Computed values

Crystal; System; Method; Remark; Free-surface segregation energy from an interstitial site in bulk MoSi2 (negative if bound) (solute on the Ru fracture surface) [eV]
interstitial F at the coincidence interface of tetragonal MoSi2(110) with Ru(0001); solute coverage 1 atom per 1.24 nm², 7:19 coincidence cell, 4.2° rotation, Ru strained 1.6% and 1.3%; r²SCAN; "not checked against measurements; an idealized interface, with no sites tried inside the Ru; the conductor would break within itself first"; -5.57